Simulation summary

compound & case & theory & remark & ¹⁷O quadrupolar coupling constant C_Q [MHz] & quadrupolar asymmetry \\
\hline
amorphous indium-zinc oxide (1:5 In:Zn) & O atom (bonded to 1 In and 2 Zn; to 1 In and 3 Zn without the defect; 1.52 Å from the defect) at interstitial H (charge -1; as a hydroxyl; nearest metals Zn at 2.4 Å, Zn at 2.5 Å, Zn at 2.5 Å, Zn at 2.6 Å and Zn at 2.7 Å) & DFT-r2SCAN & such values missed their lab check; a learned potential made the glass; metals trap two of the electrons, and in HSE06 such forms are almost never as stable as charge +1; includes a lasting rearrangement of the glass; the sign means little, as η is near 1 & -3.31 & 0.99 \\